* SnIn3Zn4Ba2 (P-4m2, #115), Au incorporated on the Zn sublattice (site 2 of 3), 1 in every 16 substituted: GGA-PBEsol substitution energy -0.56 eV
* MoO3-II (P21/m, #11), Ge incorporated on the Mo sublattice, 1 in every 8 substituted: r2SCAN+rVV10 substitution energy 5.92 eV
* CdBeGeO4 (I-4, #82), In incorporated on the Ge sublattice, 1 in every 5 substituted: optPBE-vdW (remark: doubtful: it includes the strain energy of another functional's geometry) substitution energy 3.47 eV
* NiRh2ScB (P4/mmm, #123), Mn incorporated on the Rh sublattice, 1 in every 12 substituted: r2SCAN+rVV10 substitution energy 1.54 eV